Simulation summary

GeF3-H oxidation at the Ge-H bond (oxidant: H2O2, solvent: water), 3 further explicit waters, etchant at 1 mol/L, multistep oxidation | DLPNO-CCSD(T)/CBS//B3LYP-D4 plus ωB97M-V/SMD solvation (remark: this method missed its lab check) | G(reactant complex) − G(separated reactants) at 25 °C: 38.9 kJ/mol | Gibbs energy of the first transition state relative to the separated reactants (2 Ge-O bonds form, 25 °C): 55.5 kJ/mol | relative Gibbs energy of intermediate 1 (adduct, 25 °C, separated reactants = 0): 31.1 kJ/mol | ΔG(IM2) relative to isolated reactants (adduct, T = 25 °C): 61.5 kJ/mol | Gibbs energy of the third transition state relative to the separated reactants (H-O forms, Ge-H breaks and O-O breaks, 25 °C): 125.3 kJ/mol | ΔG(separated reactants → product complex) at 25 °C: -368.8 kJ/mol
aqueous-phase hydrolysis of the Si-O linkage by water in the Si(OH)F2-OSiH3 cluster representing SiO2, 3 further explicit waters, in pure water, associative path | PBE0-D3(BJ)/SMD//B3LYP-D4 (remark: this method missed its lab check) | G(reactant complex) − G(separated reactants) at 25 °C: 8.1 kJ/mol | activation free energy from the separated reactants to the first transition state (Si–O bond formation) at 25 °C: 30.3 kJ/mol | relative Gibbs energy of intermediate 1 (adduct, 25 °C, separated reactants = 0): 17.9 kJ/mol | ΔG(IM2) relative to isolated reactants (adduct, T = 25 °C): 28.9 kJ/mol | Gibbs energy ΔG of transition state 3 (hydrogen transfer step) with respect to infinitely separated reactants at 25 °C: 35.7 kJ/mol | relative Gibbs energy of intermediate 3 (adduct, 25 °C, separated reactants = 0): 37.7 kJ/mol
the aqueous cleavage of the Nb-O bond of NbO(OH)2-ONbO(OH)2 (a cluster model of Nb2O5) by HCl, 3 further explicit waters, etchant at 1 mol/L, its parts already together, a path on which the metal first binds the new group | PBE0-D3(BJ)/SMD//B3LYP-D4 (remark: this method missed its lab check; includes the metal's uptake of water; the metal may hold too few waters; forms with a further bridge, which can be much lower, were left out) | G(reactant complex) − G(separated reactants) at 25 °C: -19.9 kJ/mol | activation free energy from the separated reactants to the first transition state (Nb–Cl bond formation) at 25 °C: -5.1 kJ/mol | relative Gibbs energy of intermediate 1 (bond intact, new group other than H2O on the metal center, 25 °C, separated reactants = 0): -27.7 kJ/mol | free energy at 25 °C of the second activated complex (2 hydrogen transfers) relative to the sum of the individual reactant free energies: 15.8 kJ/mol | G_rel of intermediate 2 after coordination of a new non-water ligand to the metal and before bond cleavage (25 °C, reference: separated reactants): -7.8 kJ/mol | relative Gibbs energy of TS3 (Nb-O scission, 25 °C, separated reactants = 0): 12.5 kJ/mol
hydrolytic cleavage of Si–H by liquid water in the Si(GeH3)(SiH3)2–H cluster representing SiGe, 3 further explicit waters, in pure water, associative path | ωB97M-V/SMD//B3LYP-D4 (remark: this method missed its lab check) | G(reactant complex) − G(separated reactants) at 25 °C: 23.3 kJ/mol | Gibbs free energy change for forming the intermediate adduct from the separated reactants at 25 °C: 116.0 kJ/mol | Gibbs energy ΔG of the second TS (silicon–hydrogen bond cleavage and 2 hydrogen transfers) relative to the separate reactants at 25 °C: 141.3 kJ/mol | ΔG(separated reactants → product complex) at 25 °C: -21.5 kJ/mol